Simulation summary

formula  symmetry  system  theory  remark  substitution energy [eV]
monoclinic AlZnTi3  C2/c  Hg_{Al} defect, substitution level 1/6  DFT (PBEsol)  -  0.43
tetragonal SnGa4Sb2Se  I-42m  As_{Sb} defect, substitution level 1/10  DFT (r2SCAN)  -  -0.39
rhombohedral Mo3S4  R-3  F_{S} defect (4-fold site), substitution level 1/16  DFT (LDA)  doubtful: it includes the strain energy of another functional's geometry  -0.57
trigonal Zn5Hg3S5Se3  P3m1  Br_{Se} defect (next to 4 Hg), substitution level 1/9  BEEF-vdW  doubtful: it includes the strain energy of another functional's geometry  -0.22
monoclinic HfSTe  P2_1/m  N_{S} defect, substitution level 1/8  DFT (LDA)  doubtful: it includes the strain energy of another functional's geometry  0.07
monoclinic PdGeS2Se  C2/m  O_{S} defect (2-fold site), substitution level 1/12  MACE-MPA-0 (machine-learned potential)  doubtful: it includes the strain energy of another functional's geometry  -1.42
tetragonal ZnRuZr2  P4/mmm  Os_{Ru} defect, substitution level 1/8  hybrid DFT (HSE06)  -  0.19
NaHf2N3  P-3m1  Sr substituting for Na, 1 in 4  DFT (r2SCAN)  -  -0.40